{"formula": "VMo2C2", "sg": "No. 166", "case": "(11-20) face, 8.9 Å slab", "xc": "HSE", "remark": "doubtful: it includes the strain energy of another functional's geometry", "surface energy γ [J m-2]": 3.10}
{"formula": "ZrTi4VN6", "sg": "P1", "case": "neutral V-on-Ti antisite (site 2 of 4), 36-atom cell", "xc": "r2SCAN+SOC", "DOS within ~0.4 eV of EF [states/eV per atom]": 0.410}
{"formula": "La4Ag3AuSi4", "sg": "No. 44", "xc": "r2SCAN+D3(BJ)+SOC", "remark": "doubtful: it includes the strain energy of another functional's geometry", "ΔEf [eV/atom]": -0.71}
{"formula": "Ba2ZnTe2F2", "sg": "No. 115", "case": "substitutional calcium on the zinc site (CaZn), substitution level 1/4", "xc": "SOGGA", "calculated max. energy gap near EF [eV]": 1.555, "calculated occupied-unoccupied gap [eV]": 1.555}
{"formula": "Ca3AuSn3Ge2", "sg": "No. 157", "case": "neutral tin monovacancy (VSn), 27 atoms/cell", "xc": "r2SCAN+SOC", "DOS within ~0.4 eV of EF [states/eV per atom]": 0.350}
{"formula": "Fe5Al6", "sg": "Immm", "case": "(001) surface, 5.9 Å film", "xc": "HISS", "calculated electronic band gap [eV]": 0.00}
{"formula": "gadolinium sesquisulfide", "sg": "No. 62", "xc": "HSE", "calculated electronic band gap [eV]": 1.16, "measured": "Gd2S3 (phase not stated): band gap 2.55 eV"}
{"formula": "TiRh2", "sg": "No. 65", "case": "(100) face, 7.6 Å slab", "xc": "rev-vdW-DF2", "DOS within ~0.2 eV of EF [states/eV per atom]": 0.784}
{"formula": "V2CSn MAX phase", "case": "(11-20) face, 7.7 Å slab", "xc": "r²SCAN", "calculated electronic band gap [eV]": 0.00}
{"formula": "Ta2VN3", "sg": "No. 155", "xc": "HSE", "ΔEf [eV/atom]": -1.29}
{"formula": "Rb2CdCl2Br2", "sg": "No. 139", "case": "(100) face, 10.4 Å slab", "xc": "GGA-PBEsol", "calculated smallest valence-to-conduction band gap at the same k-point [eV]": 3.099}
{"formula": "AgInGa2", "sg": "P4/mmm", "xc": "HSE", "DOS within ~0.4 eV of EF [states/eV per atom]": 0.323}
{"formula": "Zr4Ni7Ge6", "sg": "No. 229", "case": "neutral antisite zirconium on the nickel sublattice (ZrNi) (4-fold site), 34-atom supercell, elemental reference states", "xc": "r2SCAN+rVV10", "E_form [eV]": 2.16}
{"formula": "Cs2OsCl5Br", "sg": "I4mm", "case": "(100) surface, 14.6 Å film", "xc": "HSE", "magnetic moment [μ_B/atom]": 0.22}
{"formula": "RhCu5", "sg": "No. 155", "xc": "SCAN+rVV10", "DOS within ~0.4 eV of EF [states/eV per atom]": 0.503}
{"formula": "Sc2V2O7", "sg": "No. 12", "case": "(010) face, 4.4 Å slab", "xc": "HSE", "largest on-site spin moment [μ_B]": 0.834}